First-principles data

With DFT (r2SCAN), we obtain for NiPtGa₄ in P4/mmm a C11 of 172 GPa, a C12 of 90.2 GPa, a C13 of 115 GPa, a C33 of 171 GPa, a C44 of 43.5 GPa and a C66 of 28.4 GPa.